When TlPbRuCl6 in P-31c is calculated with r2SCAN+rVV10, the volume per atom is 29.2 A^3/atom. When ZrFe<sub>2</sub>P<sub>2</sub> in I4/mmm is calculated with r2SCAN, the EFG V<sub>zz</sub> (Zr) is -3.75 ×10²¹ V/m², the Zr-site field-gradient asymmetry parameter is 0.00, the Zr quadrupolar coupling constant C<sub>Q</sub> (absolute value) is 15.9 MHz, the highest zero-field quadrupole resonance frequency of the Zr nuclei is 4.78 MHz, the EFG V<sub>zz</sub> (Fe) is 0.33 ×10²¹ V/m² and the Fe-site field-gradient asymmetry parameter is 0.00. We ran r2SCAN+U on Cr<sub>2</sub>O<sub>2</sub>(PO<sub>4</sub>)(P<sub>2</sub>O<sub>7</sub>) in P2<sub>1</sub>/c and found that its volume per atom is 12.4 A^3/atom. We ran r2SCAN on Sr<sub>2</sub>Ni<sub>2</sub>Au in Immm and found that its ε<sub>2</sub>^inter(0.5 eV) is 56, its ε<sub>2</sub>^inter(0.75 eV) is 34, its ε<sub>2</sub>^inter(1 eV) is 23, its ε<sub>2</sub>^inter(1.25 eV) is 23, its ε<sub>2</sub>^inter(1.5 eV) is 16 and its ε<sub>2</sub>^inter(2 eV) is 15. When ErICl2 in C2/m is calculated with r2SCAN+rVV10, the electron effective mass along [101] is 0.68 mₑ, the b-axis electron effective mass is 0.72 mₑ and the m<sub>e</sub>* at 3° from [10−1] is 2.2 mₑ. We ran r2SCAN+rVV10 on TlGeSbO<sub>4</sub> in P2<sub>1</sub>/m and found that its enthalpy of formation is -1.43 eV atom⁻¹. When Ag5BiS4 in Immm is calculated with r2SCAN, the valence-band separation E<sub>v1</sub> − E<sub>v2</sub> is 0.59 eV. We ran r2SCAN on CaLaRhCu in Amm2 and found that its minimum Rh–Cu interatomic distance is 2.63 Å, its minimum La–Rh interatomic distance is 2.97 Å and its minimum Ca–Cu interatomic distance is 3.00 Å. When LiRuCl2F4 in P-421m is calculated with r2SCAN+rVV10, the conduction-band effective mass is 10.00 mₑ. When Li<sub>2</sub>Ag<sub>4</sub>P<sub>6</sub>O<sub>18</sub>·2H<sub>2</sub>O in P-1 is calculated with r2SCAN, the elastic stiffness constant C<sub>11</sub> is 61.6 GPa, the elastic stiffness constant C<sub>12</sub> is 33.3 GPa, the elastic stiffness constant C<sub>13</sub> is 33.8 GPa, the elastic stiffness constant C<sub>22</sub> is 81.8 GPa, the elastic stiffness constant C<sub>23</sub> is 46.5 GPa and the elastic stiffness constant C<sub>33</sub> is 77.9 GPa. We ran r2SCAN on HfNi<sub>2</sub>P<sub>2</sub> in P-3m1 and found that its minimum Ni–P interatomic distance is 2.21 Å and its minimum Hf–P interatomic distance is 2.65 Å. When CsAg(BF<sub>4</sub>)<sub>2</sub> in R-3 is calculated with r2SCAN shifted to the HSE06 gap, the RI (long-wavelength limit) is 1.40, the high-frequency relative permittivity is 1.96, the refractive index n (λ = 589 nm) is 1.40, the optical anisotropy Δn in the long-wavelength limit is 0.002, the birefringence value (Δn) at λ = 589 nm is 0.002 and the Abbe number V<sub>d</sub> is 110.